1. HfTa5C6 (space group P-3m1), W substituting for Hf, 1 in 4: GGA-PBEsol (remark: doubtful) substitution energy 2.39 eV
2. Y3AlC (space group No. 221), N_C defect, on 1 of 8 sublattice sites: r²SCAN substitution energy -2.73 eV
3. In4Ga3P3As4 (space group Cm), Ti substituting for In (next to 3 As and 1 P), 1 in 12: r²SCAN+D3(BJ)-ATM substitution energy -0.07 eV
4. Sc2AsSb (space group No. 166), Sn_Sb defect, on 1 of 7 sublattice sites: r²SCAN substitution energy 1.34 eV
5. Sc8BiSb5 (space group I-4), As substituting for Sb (site 1 of 2), 1 in 10: MS2 (remark: doubtful: it includes the strain energy of another functional's geometry) substitution energy -0.55 eV
6. HfSn2PtS8 (space group No. 156), Br_S defect (site 6 of 8), on 1 of 24 sublattice sites: rVV10 (remark: doubtful) substitution energy -0.06 eV
7. B6P5Sb (space group No. 8), Ge_P defect (site 4 of 5), on 1 of 10 sublattice sites: HSE (remark: doubtful: it includes the strain energy of another functional's geometry) substitution energy 2.18 eV
8. Y4PtGa12 (space group Im-3m), Sn substituting for Ga (12-fold site), 1 in 24: HSE (remark: doubtful: it includes the strain energy of another functional's geometry) substitution energy 0.67 eV
9. Nb3Se4 (space group P63/m), Pd substituting for Nb, 1 in 12: PET-OMat-S (machine-learned potential) substitution energy 1.62 eV
10. Y2MnAuC (space group P4/mmm), O substituting for C, 1 in 6: WC (remark: doubtful: it includes the strain energy of another functional's geometry) substitution energy -4.75 eV
11. BaCa2MgSe4 (space group No. 63), Cl_Se defect (next to 4 Ca), on 1 of 16 sublattice sites: AM05 (remark: doubtful: it includes the strain energy of another functional's geometry) substitution energy 0.19 eV
12. CaRhGa3 (space group I4mm), Si substituting for Ga (8-fold site), 1 in 15: GGA-PBEsol substitution energy -0.20 eV
13. Mg3Ge2 (space group No. 96), Si_Ge defect, on 1 of 16 sublattice sites: HSE (remark: doubtful: it includes the strain energy of another functional's geometry) substitution energy 0.32 eV
14. W3Al (space group No. 223), Cd_Al defect, on 1 of 8 sublattice sites: BEEF-vdW (remark: doubtful: it includes the strain energy of another functional's geometry) substitution energy 2.63 eV
15. Rb2OsF2Br4 (space group C2/m), V substituting for Os, 1 in 4: r²SCAN substitution energy -4.48 eV
16. FeCo2Ga (space group No. 225), Al_Ga defect, on 1 of 8 sublattice sites: BEEF-vdW (remark: doubtful: it includes the strain energy of another functional's geometry) substitution energy -0.56 eV
17. Cd2Zn2S3Te (space group No. 160), Se_Te defect, on 1 of 4 sublattice sites: HSE substitution energy -0.76 eV
18. La2Cu2O5 (space group Pbam), Hf substituting for Cu, 1 in 8: HSE (remark: doubtful: it includes the strain energy of another functional's geometry) substitution energy -7.52 eV
19. BaCu2Sb2Se6 (space group P-1), Bi substituting for Se (next to 1 Cu and 2 Sb), 1 in 18: HSE (remark: doubtful: it includes the strain energy of another functional's geometry) substitution energy 1.73 eV
20. Be2HgZnTe4 (space group No. 156), As_Te defect (next to 1 Be and 3 Zn), on 1 of 16 sublattice sites: r²SCAN+D3(BJ)-ATM+SOC (remark: doubtful: it includes the strain energy of another functional's geometry) substitution energy 0.56 eV
21. In4AlPSb4 (space group No. 8), Cd_In defect (site 2 of 4), on 1 of 12 sublattice sites: r²SCAN+D3(BJ)-ATM (remark: doubtful) substitution energy 0.55 eV
22. Sc4AgAl3 (space group No. 47), Zr_Sc defect (next to 8 Al), on 1 of 16 sublattice sites: GGA-PBEsol substitution energy 0.31 eV
23. Ag3BiSe4 (space group No. 31), Cl_Se defect (site 1 of 3), on 1 of 16 sublattice sites: PET-OMAD-S (machine-learned potential) substitution energy -1.02 eV
24. ScZr5Ru4 (space group No. 123), Ta_Zr defect (site 3 of 3), on 1 of 20 sublattice sites: PET-MAD-S 1.6 (machine-learned potential) substitution energy 0.61 eV
25. alpha-As2Te3, Be_As defect (6-fold site), on 1 of 12 sublattice sites: SOGGA11 (remark: doubtful: it includes the strain energy of another functional's geometry) substitution energy 0.05 eV
26. Y4GaTeSe2 (space group No. 10), Sn_Ga defect, on 1 of 4 sublattice sites: r²SCAN+rVV10 substitution energy -0.33 eV
27. InGa7Te3Se5 (space group P3m1), Al substituting for Ga (site 3 of 7), 1 in 21: rVV10 substitution energy -0.14 eV
28. SrCa2YPt (space group No. 10), K_Sr defect, on 1 of 6 sublattice sites: PET-OMat-S (machine-learned potential) substitution energy 0.36 eV
29. VRh6Ga (space group No. 123), Ni_Rh defect (next to 8 Rh and 4 V), on 1 of 24 sublattice sites: HSE (remark: doubtful: it includes the strain energy of another functional's geometry) substitution energy 0.33 eV
30. Ba4PdZn3 (space group Pmm2), Hg substituting for Zn (site 3 of 3), 1 in 12: r²SCAN substitution energy -0.74 eV
31. Ca2Pd3AuSi4 (space group No. 115), In_Au defect, on 1 of 4 sublattice sites: r²SCAN+SOC substitution energy 0.91 eV
32. bridgmanite (MgSiO3) (space group No. 62), C_O defect (4-fold site), on 1 of 24 sublattice sites: r²SCAN substitution energy 8.87 eV